Simulation summary

| Formula | System | Method | Remark | Average absolute ¹¹⁵In quadrupole coupling constant C_Q over 26 sites occupied by In [MHz] | Smallest ¹¹⁵In NMR quadrupolar coupling magnitude C_Q among 26 sites where the atom in question is indium [MHz] | Maximum magnitude of the ¹¹⁵In quadrupolar coupling constant C_Q over 26 In sites [MHz] | 1σ scatter of absolute ¹¹⁵In C_Q values over 26 sites occupied by In [MHz] |
|---|---|---|---|---|---|---|---|
| InGaZnO₄ in a low-density amorphous state at 5.53 g/cm³ | metal with a share of the trapped electrons at an O vacancy (charge 0) | LAK on r²SCAN geometries | such values missed their lab check, which had only other elements; a learned potential made the glass; some sites may ionize in a larger cell; some sites include a lasting rearrangement of the glass | 272 | 93 | 437 | 85 |